Within Stillinger-Weber (force field), CdHg3Zn4Se8 (space group P3m1) is found to have a lowest optical phonon at the zone centre (negative if imaginary) of 19.40 cm⁻¹. IrPdCuGa (space group F-43m) was studied in PBEsol, where its lowest optical phonon at the zone centre (negative if imaginary) equals 147.5 cm⁻¹. Within rVV10, LiS8 (space group P-1) (at 1.5 GPa) is found to have a lowest optical phonon at the zone centre (negative if imaginary) of 38.96 cm⁻¹. Within SevenNet-l3i5 (machine-learned potential), Co3Si (space group Pm-3m) (+1.5% biaxial strain in the (111) plane, other dimensions held) is found to have a lowest optical phonon at the zone centre (negative if imaginary) of 147.4 cm⁻¹.